CrAg5P (P4/mmm) / PBEsol+DMFT (remark: not the ground state) / calculated band gap 0.00 eV
FeIr2Zn (P4/mmm) / PBEsol (remark: not the ground state) / volume 13.0 Å³ per atom
CuInGaTe4 (P222) / PBEsol / volume 29.9 Å³ per atom
MnCo2 (Fd-3m) / PBEsol (remark: without LO-TO splitting) / highest zone-center phonon frequency 439 cm⁻¹
NaK5P2 (P3m1) / PBEsol+D3(BJ) (remark: doubtful) / hole mass (harmonic mean over directions) 1.758 m_e
BaMgSeSO8 (R3) / DD-RSH-CAM / calculated smallest direct gap 9.285 eV
LaPt2Zn2 (P4/mmm) / LDA / density of states within about 0.2 eV of the Fermi level 0.483 states/eV per atom
Y6WS12 (R-3), biaxial ε_∥ = -1.6%, (0001) plane / TASK / hole mass (harmonic mean over directions) 0.693 m_e
LaHfNbO6 (P312) / HSE06 (remark: doubtful) / hole mass (harmonic mean over directions) 1.865 m_e
CaAg6Ge2 (P4/mmm) / HSE06 / formation energy -0.15 eV per atom
U2Fe3Al (P63/mmc) / PBEsol+SOC (remark: doubtful) / density of states within about 0.4 eV of the Fermi level 1.611 states/eV per atom / largest spin moment on one atom 0.929 μB / largest orbital moment on one atom, in size 0.288 μB
Na6AsPS8 (Pm), uniaxial strain ε = -2% along [001] / PBE0 / calculated band gap 4.19 eV